Within r2SCAN meta-GGA, TaSrAsO₆ in P312 (remark: signs depend on the cell's orientation) is found to have a second harmonic generation (SHG) coefficient d22 of 1.89 pm/V. Within r2SCAN meta-GGA, ordered Hf₀.₅Zr₀.₅O₂ in P2₁ (remark: signs depend on the cell's orientation) is found to have a second harmonic generation (SHG) coefficient d22 of -8.30 pm/V, a second harmonic generation (SHG) coefficient d23 of 5.03 pm/V, a second harmonic generation (SHG) coefficient d16 of 2.91 pm/V and a second harmonic generation (SHG) coefficient d14 of 0.34 pm/V. SeS₂ in P1 was studied in r2SCAN meta-GGA (remark: signs depend on the cell's orientation), where its second harmonic generation (SHG) coefficient d11 equals -3.23 pm/V, its second harmonic generation (SHG) coefficient d16 equals -2.20 pm/V, its second harmonic generation (SHG) coefficient d32 equals 1.86 pm/V and its second harmonic generation (SHG) coefficient d31 equals -0.15 pm/V. Within r2SCAN meta-GGA, InCu₃BaS₄ in Ama2 (remark: signs depend on the cell's orientation) is found to have a second harmonic generation (SHG) coefficient d33 of -21.5 pm/V, a second harmonic generation (SHG) coefficient d31 of -14.0 pm/V and a second harmonic generation (SHG) coefficient d32 of -7.62 pm/V. SnMg₃SrN₄ in Cm was studied in r2SCAN meta-GGA (remark: signs depend on the cell's orientation), where its second harmonic generation (SHG) coefficient d13 equals -16.8 pm/V, its second harmonic generation (SHG) coefficient d32 equals -7.85 pm/V, its second harmonic generation (SHG) coefficient d11 equals -4.61 pm/V, its second harmonic generation (SHG) coefficient d31 equals -4.44 pm/V, its second harmonic generation (SHG) coefficient d12 equals 3.22 pm/V and its second harmonic generation (SHG) coefficient d33 equals 0.49 pm/V. In₂GeTe₄ in I4̄ was studied in r2SCAN meta-GGA (remark: signs depend on the cell's orientation), where its second harmonic generation (SHG) coefficient d31 equals 207 pm/V and its second harmonic generation (SHG) coefficient d14 equals 12.0 pm/V. cinnabar-type HgSe in P3221 was studied in r2SCAN meta-GGA (remark: signs depend on the cell's orientation), where its second harmonic generation (SHG) coefficient d11 equals -32.6 pm/V. ordered Ga₀.₅Al₀.₅Se₀.₅S₀.₅ in P3m1 was studied in r2SCAN meta-GGA (remark: signs depend on the cell's orientation), where its second harmonic generation (SHG) coefficient d22 equals 10.0 pm/V, its second harmonic generation (SHG) coefficient d33 equals 8.16 pm/V and its second harmonic generation (SHG) coefficient d31 equals -5.10 pm/V. AlY₃Se₆ in Cmc2₁ was studied in r2SCAN meta-GGA (remark: signs depend on the cell's orientation), where its second harmonic generation (SHG) coefficient d33 equals -11.6 pm/V, its second harmonic generation (SHG) coefficient d32 equals 8.22 pm/V and its second harmonic generation (SHG) coefficient d31 equals 7.24 pm/V. Within r2SCAN meta-GGA, Mg₂VO₇P in Cm (remark: signs depend on the cell's orientation) is found to have a second harmonic generation (SHG) coefficient d11 of 8.79 pm/V, a second harmonic generation (SHG) coefficient d33 of -3.34 pm/V, a second harmonic generation (SHG) coefficient d31 of -3.27 pm/V, a second harmonic generation (SHG) coefficient d32 of 1.58 pm/V, a second harmonic generation (SHG) coefficient d13 of 0.61 pm/V and a second harmonic generation (SHG) coefficient d12 of 0.26 pm/V. Within r2SCAN meta-GGA, AgZn2AlS4 in I-42m (remark: signs depend on the cell's orientation) is found to have a second harmonic generation (SHG) coefficient d14 of -7.22 pm/V. Within r2SCAN meta-GGA, ScCuAs₂O₇ in C2 (remark: signs depend on the cell's orientation) is found to have a second harmonic generation (SHG) coefficient d23 of 28.6 pm/V, a second harmonic generation (SHG) coefficient d14 of 5.31 pm/V, a second harmonic generation (SHG) coefficient d16 of -2.54 pm/V and a second harmonic generation (SHG) coefficient d22 of 0.21 pm/V. Within r2SCAN meta-GGA, ordered Sr₀.₅Ca₀.₅AlSiN₃ in P1 (remark: signs depend on the cell's orientation) is found to have a second harmonic generation (SHG) coefficient d23 of -0.33 pm/V, a second harmonic generation (SHG) coefficient d32 of 0.13 pm/V, a second harmonic generation (SHG) coefficient d14 of -0.11 pm/V and a second harmonic generation (SHG) coefficient d33 of -0.03 pm/V. HgCd2S3 in Cc was studied in r2SCAN meta-GGA (remark: signs depend on the cell's orientation), where its second harmonic generation (SHG) coefficient d33 equals -41.3 pm/V, its second harmonic generation (SHG) coefficient d12 equals -28.5 pm/V, its second harmonic generation (SHG) coefficient d11 equals 28.1 pm/V, its second harmonic generation (SHG) coefficient d32 equals 20.4 pm/V, its second harmonic generation (SHG) coefficient d31 equals 19.8 pm/V and its second harmonic generation (SHG) coefficient d13 equals 0.36 pm/V. RbBrO₃ in R3m was studied in r2SCAN meta-GGA (remark: signs depend on the cell's orientation), where its second harmonic generation (SHG) coefficient d33 equals 1.98 pm/V, its second harmonic generation (SHG) coefficient d31 equals 1.52 pm/V and its second harmonic generation (SHG) coefficient d22 equals -0.68 pm/V. Ga₇Te₁₀ in R32 was studied in r2SCAN meta-GGA (remark: signs depend on the cell's orientation), where its second harmonic generation (SHG) coefficient d11 equals -32.6 pm/V.